Simulation summary

We ran PBEsol on the (10-10) surface of TaSiC2 (P63mc) (11.1 Å film) and found that its calculated band gap is 0.0 eV.
When the (110) face of orthorhombic tridymite (silica) (C222_1, No. 20) (13.1 Å slab) is calculated with HSE06@PBE, the calculated band gap is 3.7 eV. As measured, bulk SiO2 (amorphous, fused silica) has a band gap of 9.0 eV (298 K).
We ran optB88-vdW on a (10-10)-oriented film of PtSn intermetallic (with a thickness of about 7 Å) and found that its calculated band gap is 0.0 eV.
We ran HSE06@PBE on 3C-SiC (F-43m) and found that its calculated band gap is 2.3 eV. When it is measured, the band gap is 2.3 eV (β (cubic, 3C)).
We ran HSE06 on the (010) surface of HfPtSi (Pnma) (7.7 Å film) and found that its calculated band gap is 0.0 eV.
We ran PBE+D3(BJ) on a free-standing 2D crystal of Sb2GaP2As (Cm, No. 8) (1 layer thick) and found that its calculated band gap is 0.5 eV.
When bismuth sulfide (Bi2S3) (R-3m, No. 166) is calculated with PBE+D3(BJ), the calculated band gap is 0.5 eV. In experiments on Bi2S3 (Pnma), the band gap is 1.3 eV (direct).
When the (11-20) face of ordered HgSe0.5Te0.5 (R3m, No. 160) (9.0 Å slab) is calculated with HSEsol, the calculated band gap is 1.2 eV.